Zr$_4$CoNi$_3$Si$_4$ (No. 6) was studied in PET-OMat-S (machine-learned potential), where its mixing energy relative to ZrCoSi and ZrNiSi in the Pnma structure equals 8.240 meV/atom.